DFT results

tungsten molybdenum sulfide W2MoS6, freestanding sheet, isotropic in-plane strain of +1% by Stillinger-Weber (force field) => energy relative to the unstrained cell 2.561 meV/atom, mean in-plane stress, positive in tension 1.417 N/m
IrCoAl2 (P4/mmm), +1% uniaxial strain along [110] by MACE-MPA-0 (machine-learned potential) => energy relative to the unstrained cell 1.188 meV/atom, uniaxial stress, positive in tension 2.990 GPa
rhombohedral lanthanum yttrium aluminum oxide LaYAl2O6 (No. 155), (0001) in-plane biaxial strain of -2.4%, no out-of-plane cell relaxation by MACE-MPA-0 (machine-learned potential) => energy relative to the unstrained cell 20.03 meV/atom, mean in-plane stress, positive in tension -12.97 GPa
rhombohedral intermetallic GaAl (No. 166), (10-10) in-plane biaxial strain of +3%, no out-of-plane cell relaxation by MACE-MPA-0 (machine-learned potential) => energy relative to the unstrained cell 12.97 meV/atom, mean in-plane stress, positive in tension 3.564 GPa
tetragonal hafnium zirconium oxide HfZrO4 (No. 88), under uniaxial strain of +1% in the [001] direction, other dimensions fixed by DFT-PBE => energy relative to the unstrained cell 0.723 meV/atom, uniaxial stress, positive in tension 2.479 GPa
GaAl5P3As3 (P3m1), +1% biaxial strain in the (0001) plane by PET-OMat-S (machine-learned potential) => energy relative to the unstrained cell 2.226 meV/atom, mean in-plane stress, positive in tension 1.586 GPa
CaMg9Co2 (P6/mmm), +1.6% uniaxial strain along [1-100], other dimensions held by CHGNet 0.3.0 (machine-learned potential) => energy relative to the unstrained cell 0.846 meV/atom, uniaxial stress, positive in tension 0.704 GPa
tetragonal intermetallic CoCuAl3 (No. 107), (001) in-plane biaxial strain of +2%, no out-of-plane cell relaxation by CHGNet 0.3.0 (machine-learned potential) => energy relative to the unstrained cell 7.392 meV/atom, mean in-plane stress, positive in tension 4.260 GPa